Computed values

We ran HSE06@PBE on hexagonal Na3Sb (P63/mmc) (at 2 GPa) and found that its calculated band gap is 1.3 eV. Experiment gives Na3Sb (hexagonal, P63/mmc) a band gap of 1.1 eV (n-type photocathode). We ran HSE06@PBE on Sn2S3Se (Cm) (-1.5% biaxial strain in the (100) plane) and found that its calculated band gap is 1.6 eV. When NbO₆Pb₂Ru (P4/mmm, no. 123) (-2.25% biaxial strain in the (001) plane, other dimensions held) is calculated with GGA-PBE, the calculated band gap is 0.0 eV. When WMo3S3Se5 (P3m1) (+3% shear strain between [0001] and [1-100]) is calculated with LDA, the calculated band gap is 0.2 eV. When ordered Ni₂Ge₀.₇₅Si₀.₂₅ (P6̄m2, no. 187) is calculated with r²SCAN, the calculated band gap is 0.0 eV. When Fe2CoNi (P4/mmm) is calculated with TPSS, the calculated band gap is 0.0 eV. We ran LDA on LuO₃Sc (P3m1, no. 156) (-2% uniaxial strain along [1-100]) and found that its calculated band gap is 3.5 eV. We ran PBE0 on zinc-blende AlP (-0.8% biaxial strain in the (110) plane) and found that its calculated band gap is 3.0 eV. Experiment gives unstrained AlP (F-43m) a band gap of 2.49 eV (300 K, indirect).